* SrMgAl4 (space group P6/mmm), (10-10) face, 8.0 Å film: r²SCAN+SOC surface energy σ 1.00 J/m^2
* TaSn3S4Se4 (space group Pm), tellurium incorporated on the selenium sublattice (site 1 of 3), 1 in 8: PET-OMat-S (machine-learned potential) (remark: doubtful: it includes the strain energy of another functional's geometry) substitution energy 0.39 eV
* Ta4Ir (space group I4/m), (100) surface, 10.7 Å film: HLE17 workfunction 4.16 eV
* Zr2TiGeO8 (space group I-4), antimony incorporated on the germanium sublattice, 1 in 4: PBE0 calculated max. energy gap near EF 3.173 eV, calculated electronic gap between occupied and empty levels 1.870 eV, total spin moment ms of the cell 1 μB, maximum local spin moment 0.181 μB
* 1T-NbS2 (space group P-3m1): r²SCAN+D3(BJ) average DOS within approximately ±0.4 eV of the Fermi level 0.531 states/eV per atom
* MnP-type PdSi: PBEsol ΔHf -0.63 eV per atom [experimental value: formation enthalpy -57.8 kJ/mol]
* Cu (space group Fm-3m), Ga substituting for Cu, 1 in 27: PBEsol substitution energy -0.56 eV
* HPN2 (space group P212121), (100) surface, 9.3 Å film: PBEsol electron affinity (EA) 3.61 eV